Calculated properties

## Si5B11C5P11 in Pmm2, (110) slab
r2SCAN+rVV10 results
remark: may be polar
surface energy: 2.8 J/m²

## cadmium sulfide CdS2 in Pbca, (010) slab
r2SCAN+rVV10 results
surface energy: 0.5 J/m²

## intermetallic La6Rh5 in Amm2, (100) slab
DFT (r2SCAN) results
surface energy: 0.8 J/m²

## lithium tantalum boride LiTa2B6 in P6/mmm, (10-10) slab
DFT (r2SCAN) results
surface energy: 2.8 J/m²

## silver chromium fluoride AgCr2F7 in C2/c, (100) slab
DFT (r2SCAN) results
remark: may be polar
surface energy: 1.2 J/m²

## cesium hafnium oxide Cs2HfO3 in Cmce, (010) slab
DFT (r2SCAN) results
surface energy: 0.2 J/m²

## TbNiP in P63/mmc, (10-13) surface, no spin
DFT (r2SCAN) results
surface energy: 1.6 J/m²

## intermetallic TiPd4Zn3 in P21/m, (100) slab
DFT (r2SCAN) results
surface energy: 1.4 J/m²

## Li2CuGaAl2Ge6N12 in Pc, (120) surface
DFT (r2SCAN) results
remark: may be polar
surface energy: 1.9 J/m²

## barium lanthanum arsenide BaLa24As23 in I4/mmm, (101) slab
r2SCAN+rVV10 results
surface energy: 0.8 J/m²

## Mo2B9P13 in R3m, (11-26) slab
DFT (r2SCAN) results
remark: may be polar
surface energy: 2.0 J/m²

## Cu2GaBTe4 in I-4, (100) slab
r2SCAN+rVV10 results
surface energy: 0.8 J/m²

## ScNbFeAl3 in R3m, (11-23) surface
DFT (r2SCAN) results
surface energy: 1.8 J/m²

## lutetium ruthenium germanide Lu3Ru4Ge13 in Pm-3n, (100) slab
DFT (r2SCAN) results
surface energy: 1.2 J/m²

## rhenium silicide ReSi2 in I4/mmm, (110) slab
DFT (r2SCAN) results
surface energy: 0.3 J/m²

## intermetallic Fe3Al2 in Pmmm, (101) slab
DFT (r2SCAN) results
surface energy: 1.7 J/m²

## ZnSiTeO6 in P42nm, (211) slab
DFT (r2SCAN) results
remark: may be polar
surface energy: 1.3 J/m²

## cesium lead gallium bromide Cs6Pb5GaBr18 in P-1, (111) slab
r2SCAN+rVV10 results
remark: may be polar
surface energy: 0.3 J/m²

## LaSc4O6 in Cmcm, (025) surface
DFT (r2SCAN) results
surface energy: 1.1 J/m²

## CrFe2 in P-3m1, (21-31) surface
DFT (r2SCAN) results
surface energy: 2.5 J/m²

## t-Te, (10-10) slab
r2SCAN+rVV10 results
surface energy: 0.2 J/m²

## GaAlSiO5 in Pnma, (010) slab
DFT (r2SCAN) results
surface energy: 0.8 J/m²

## Sr2MgCdAs2Te in R3m, (01-18) slab
r2SCAN+rVV10 results
surface energy: 0.7 J/m²

## B4AsP3 in Pmn21, (010) slab
r2SCAN+rVV10 results
surface energy: 1.6 J/m²

## Rb2PdGeO4 in P42/m, (113) surface
DFT (r2SCAN) results
remark: may be polar
surface energy: 0.8 J/m²

## Li2CaZr2N4 in R-3m, (0001) surface
DFT (r2SCAN) results
surface energy: 0.6 J/m²

## manganese aluminum carbide Mn2AlC in P63/mmc, (20-21) slab
DFT (r2SCAN) results
surface energy: 1.8 J/m²

## intermetallic HfNi12Zn3 in Im-3m, (110) slab
DFT (r2SCAN) results
surface energy: 2.3 J/m²

## Ba2SiS4 in Pnma, (001) slab
DFT (r2SCAN) results
surface energy: 0.3 J/m²

## Ba2TiGeO6 in Fm-3m, (110) surface
DFT (r2SCAN) results
surface energy: 1.0 J/m²

## magnesium nickel tin oxide MgNi7Sn4O16 in R-3m, (10-11) slab
DFT (r2SCAN) results
remark: may be polar
surface energy: 1.6 J/m²

## intermetallic Sc2WAl3 in P4/mmm, (110) slab
DFT (r2SCAN) results
surface energy: 1.4 J/m²